Calculated properties

With r2SCAN+rVV10, we obtain for a rutile cell of 8 TiO<sub>2</sub> formula units in which 2 Al and 1 Mo occupy Ti sites (stress-free orthorhombic cell (Imm2), most stable ordering examined, axes of the rutile prototype with a ≤ b) (remark: not checked against measurements; another form of the cell is lower in this method; functionals give different space groups; the cell is polar, so this may be a frozen ferroelectric's response; undoped rutile TiO2 comes out much too soft; includes local shifts around the defects) an ionic polarisation (point-charge model, formal valences) of 10.5 μC/cm².
With r2SCAN+rVV10, we obtain for a TiO<sub>2</sub>/ZrO<sub>2</sub> superlattice (anatase structure, (100) orientation) (2/2 SL, fully relaxed, P2/c, a, b, c as in undistorted anatase) (remark: not checked against measurements) an ionic polarisation (point-charge model, formal valences) of 0.0 μC/cm².
With LDA, we obtain for perovskite-phase BaTiO<sub>3</sub> with 1 lanthanum and 1 sodium co-substituted for barium in every 8 formula units (most favorable arrangement found, cell and ions relaxed, space group Cm (No. 8), referred to pseudo-cubic axes a ≤ b ≤ c) (remark: not checked against measurements; the cell is polar, so this may be a frozen ferroelectric's response; includes local shifts around the defects) an ionic polarisation (point-charge model, formal valences) of 15.9 μC/cm².